Calculated properties

When BaCaAl4Se4Te4 (C222) is calculated with DFT-PBEsol, the optical absorption threshold at 10 per micron is 2.840 eV, the reflectance at 589 nm is 26.39 %, the n(589 nm) is 3.113, the optical constant k at λ = 589 nm is 0.000, the n(193 nm) is 1.492 and the optical constant k at λ = 193 nm is 2.179.
We ran DD-RSH-CAM on MoSe2 (No. 187) (at p = 1.5 GPa) and found that its optical absorption threshold at 10 per micron is 2.178 eV, its reflectance at 589 nm is 39.33 %, its n(589 nm) is 4.342, its optical constant k at λ = 589 nm is 0.294, its n(193 nm) is 1.883 and its optical constant k at λ = 193 nm is 2.462. Measurements on MoSe2 (P63/mmc) at ambient pressure find a refractive index of 4.22.
We ran SOGGA11 on GaBr2 (No. 12) (at p = 1.5 GPa) and found that its optical absorption threshold at 10 per micron is 3.387 eV, its reflectance at 589 nm is 14.12 %, its n(589 nm) is 2.204, its optical constant k at λ = 589 nm is 0.000, its n(193 nm) is 2.089 and its optical constant k at λ = 193 nm is 1.072.
We ran DFT-PBEsol on SiC2N4 (Pn-3m) and found that its optical absorption threshold at 10 per micron is 4.326 eV, its reflectance at 589 nm is 8.052 %, its n(589 nm) is 1.792, its optical constant k at λ = 589 nm is 0.000, its n(193 nm) is 1.153 and its optical constant k at λ = 193 nm is 1.180.
We ran DFT-HSE06 on In4Si3GeO14 (No. 166) and found that its optical absorption threshold at 10 per micron is 5.686 eV, its reflectance at 589 nm is 9.039 %, its n(589 nm) is 1.860, its optical constant k at λ = 589 nm is 0.000, its n(193 nm) is 2.077 and its optical constant k at λ = 193 nm is 0.223.
We ran rev-vdW-DF2 on CdI2-type SiS2 and found that its optical absorption threshold at 10 per micron is 3.518 eV, its reflectance at 589 nm is 26.97 %, its n(589 nm) is 3.160, its optical constant k at λ = 589 nm is 0.045, its n(193 nm) is 2.947 and its optical constant k at λ = 193 nm is 2.796.
When CdZnMg4Se6 (No. 5) is calculated with DFT-HSE06, the optical absorption threshold at 10 per micron is 3.648 eV, the reflectance at 589 nm is 22.15 %, the n(589 nm) is 2.778, the optical constant k at λ = 589 nm is 0.009, the n(193 nm) is 2.160 and the optical constant k at λ = 193 nm is 2.377.
When Ba2GeS3 (No. 15) is calculated with DFT-HSE06, the optical absorption threshold at 10 per micron is 3.513 eV, the reflectance at 589 nm is 19.60 %, the n(589 nm) is 2.589, the optical constant k at λ = 589 nm is 0.000 and the optical constant k at λ = 193 nm is 1.270.
When SnO (No. 29) (-1.5% uniaxial deformation along [100]) is calculated with LAK, the optical absorption threshold at 10 per micron is 2.996 eV, the reflectance at 589 nm is 22.13 %, the n(589 nm) is 2.776, the optical constant k at λ = 589 nm is 0.000, the n(193 nm) is 1.500 and the optical constant k at λ = 193 nm is 1.235. When unstrained SnO (P4/nmm) is measured, the refractive index is 2.78 (at 589 nm).
We ran HSEsol on Li9NO3 (No. 221) and found that its optical absorption threshold at 10 per micron is 5.101 eV, its reflectance at 589 nm is 7.666 %, its n(589 nm) is 1.766, its optical constant k at λ = 589 nm is 0.000, its n(193 nm) is 2.025 and its optical constant k at λ = 193 nm is 0.408.
We ran DFT-HSE06 on BiInSi2O7 (No. 5) and found that its optical absorption threshold at 10 per micron is 5.547 eV, its reflectance at 589 nm is 8.577 %, its n(589 nm) is 1.828, its optical constant k at λ = 589 nm is 0.000, its n(193 nm) is 2.246 and its optical constant k at λ = 193 nm is 0.470.
We ran DFT-r2SCAN on TiLi2Ag2S4 (No. 121) (-2% uniaxial deformation along [001]) and found that its optical absorption threshold at 10 per micron is 2.514 eV, its reflectance at 589 nm is 25.00 %, its n(589 nm) is 3.000, its optical constant k at λ = 589 nm is 0.014, its n(193 nm) is 1.978 and its optical constant k at λ = 193 nm is 0.915.
We ran r2SCAN+D3(BJ) on AgAuCl4 (C2/m) and found that its optical absorption threshold at 10 per micron is 1.041 eV, its reflectance at 589 nm is 15.10 %, its n(589 nm) is 2.266, its optical constant k at λ = 589 nm is 0.092, its n(193 nm) is 2.167 and its optical constant k at λ = 193 nm is 0.385.
When TiCdSi2O7 (No. 5) (with the lattice vectors of CdZrSi2O7) is calculated with GW (G0W0@HSE06), the optical absorption threshold at 10 per micron is 5.351 eV, the reflectance at 589 nm is 8.757 %, the n(589 nm) is 1.841, the optical constant k at λ = 589 nm is 0.000, the n(193 nm) is 1.955 and the optical constant k at λ = 193 nm is 0.772.
We ran M06-SX on CsCl-type SrTe and found that its optical absorption threshold at 10 per micron is 2.656 eV, its reflectance at 589 nm is 22.72 %, its n(589 nm) is 2.821, its optical constant k at λ = 589 nm is 0.009, its n(193 nm) is 1.679 and its optical constant k at λ = 193 nm is 2.219. As measured, SrTe (Fm-3m) has a refractive index of 2.41 (at 589 nm).
When γ-TeO2 is calculated with DFT-r2SCAN, the optical absorption threshold at 10 per micron is 3.871 eV, the reflectance at 589 nm is 15.34 %, the n(589 nm) is 2.288, the optical constant k at λ = 589 nm is 0.000, the n(193 nm) is 2.211 and the optical constant k at λ = 193 nm is 1.318. Measurements on TeO2 (P41212) find a refractive index of 2.35.